gaseous Zr(NHMe)(NMe2)3, name: tris(dimethylamido)(methylamido)zirconium; ωB97X-D3(BJ); charge on the Zr atom from Hirshfeld population analysis (HPA) 0.68 e; Hirshfeld charge of the NHMe ligand -0.19 e; lowest net charge (Hirshfeld) on an individual dimethylamide ligand -0.18 e; highest Hirshfeld charge on an NMe2 ligand -0.15 e